Formula, Symmetry, experimental value, Theory, Result
ordered Al0.25Ga0.75N, P-43m, "Al0.25Ga0.75N (alloy, amorphous): electron mobility = 63.1 cm²/(V s) (film, 4.6e+10 carriers per cm³, Hall mobility, undoped, pulsed laser deposited)", PBEsol on HSE06 bands with spin–orbit coupling, "isotropic average of the electron mobility at T = 300 K 1269 cm²/(V s); 300 K hole mobility μ_p, avg. over crystal directions 52.05 cm²/(V s)"
NaTaN2, R-3m, -, SevenNet-l3i5 (machine-learned potential), average volume per atom 12.2 A^3/atom
ScYAlN3, P3m1, -, PW91, conduction-band effective mass 0.29 m0
bcc V, -, -, DFT-PBEsol, average DOS within approximately ±0.4 eV of the Fermi level 1.573 states/eV per atom